Crystal; Symmetry; Functional; Remark; net spin moment [μB/atom]; experiment
F5Fr2OTa; Cmc21; r²SCAN+rVV10; -; 0.00; -
CINb; Pmmn; r²SCAN+rVV10; -; 0.00; -
LaRh; Cmcm; DFT-PBE; -; 0.00; -
CrRb3Se4; Fmm2; DFT-r2SCAN; -; 0.12; -
B2 MgSc; Pm-3m; DFT-PBE; -; 0.00; -
Hf3Se6Te; P21/m; r²SCAN+rVV10; -; 0.00; -
Sr2CoTeO6; P21/c; r²SCAN+U; -; 0.00; -
Cl3LiV; P6322; r²SCAN+U; -; 0.00; -
AlCRh3; Pm-3m; DFT-r2SCAN; -; 0.00; -
SiTaZr; Pnma; DFT-PBE; -; 0.00; -
F6TlYb2; I-42m; DFT-r2SCAN; -; 0.11; -
Fe2MgO4; Cmcm; r²SCAN+U; -; 0.00; Fe2MgO4 (spinel, Fd-3m): saturation moment per atom = 0.157 μB (0 K)
GdPd7Si; F-43m; DFT-PBE; -; 0.79; -
trigonal Cr2K3NaO8; -; DFT-r2SCAN; -; 0.00; -
Nb7SeTi2; C2/m; DFT-r2SCAN; -; 0.08; -
CuO3V; Cmcm; r²SCAN+U; -; 0.00; -
Co2Na3O5; P-1; r²SCAN+U; -; 0.00; -
FeLiSe2; Pna21; DFT-HSE06; -; 0.00; -
VMn2As; Fm-3m; DFT-PBE; -; 0.00; -
Cl6Mn2Sn; Pnnm; r²SCAN+U; -; 0.00; -
NiAs-type BaO; -; DFT-HSE06; -; 0.00; -
NaSbSe2; Fd-3m; r²SCAN+rVV10; -; 0.00; -
CuLaO3; Imma; DFT-r2SCAN; -; 0.00; -
Li3O9Ti4; Cm; DFT-r2SCAN; -; 0.01; -
Ga2Ho3Mg3Rh; P-62m; DFT-r2SCAN; 4f moments left out; 0.00; -
CsRbBi2O4; C2; DFT-r2SCAN; -; 0.00; -
O6ScTm3; R3; DFT-r2SCAN; 4f moments left out; 0.00; -
As2Au3CsK2; R-3m; r²SCAN+rVV10; -; 0.00; -
C8O2Ta5Ti4; P-3m1; r²SCAN+rVV10; -; 0.00; -
PbTi(AsO4)2; C2/m; DFT-r2SCAN; -; 0.00; -
Y2Tl; P63/mmc; DFT-r2SCAN; -; 0.32; -
F6IK; Fm-3m; PBE0; -; 0.00; -